Computed values

compound; symmetry; theory; result
Tb3Ga5; Pnma, No. 62; r2SCAN; "Tb 5d contribution to N(E_F) in states per eV per Tb atom 0.64; Ga 4s contribution to N(E_F) in states per eV per Ga atom 0.022; Ga 4p contribution to N(E_F) in states per eV per Ga atom 0.30"
Sc4AsP3; Cmmm, No. 65; r2SCAN; "Sc 3d contribution to N(E_F) in states per eV per Sc atom 0.12; As 4s contribution to N(E_F) in states per eV per As atom 0.00; As 4p contribution to N(E_F) in states per eV per As atom 0.090; P 3p contribution to N(E_F) in states per eV per P atom 0.077"
Sc2CoZn; Fm-3m, No. 225; r2SCAN; "Sc 3d contribution to N(E_F) in states per eV per Sc atom 0.65; Co 3d contribution to N(E_F) in states per eV per Co atom 0.22; Zn 3d contribution to N(E_F) in states per eV per Zn atom 0.016"
Mg3Sb; I4/mmm, No. 139; r2SCAN; "Sb 5s contribution to N(E_F) in states per eV per Sb atom 0.021; Sb 5p contribution to N(E_F) in states per eV per Sb atom 0.33"
CaIrInSn; Cmc21, No. 36; r2SCAN; "Ca 3d contribution to N(E_F) in states per eV per Ca atom 0.26; Ir 5d contribution to N(E_F) in states per eV per Ir atom 0.43; In 5s contribution to N(E_F) in states per eV per In atom 0.043; In 5p contribution to N(E_F) in states per eV per In atom 0.38; Sn 5s contribution to N(E_F) in states per eV per Sn atom 0.034; Sn 5p contribution to N(E_F) in states per eV per Sn atom 0.34"
Ti2CrIn; P4/mmm, No. 123; r2SCAN; "Ti 3d contribution to N(E_F) in states per eV per Ti atom 0.39; Cr 3d contribution to N(E_F) in states per eV per Cr atom 0.42; In 5s contribution to N(E_F) in states per eV per In atom 0.006; In 5p contribution to N(E_F) in states per eV per In atom 0.11"
Fe6Ga5; C2/m; r2SCAN; "Fe 3d contribution to N(E_F) in states per eV per Fe atom 0.54; Ga 4s contribution to N(E_F) in states per eV per Ga atom 0.036; Ga 4p contribution to N(E_F) in states per eV per Ga atom 0.17"
CuAl; Pmmn, No. 59; r2SCAN; "Cu 3d contribution to N(E_F) in states per eV per Cu atom 0.062; Al 3p contribution to N(E_F) in states per eV per Al atom 0.17"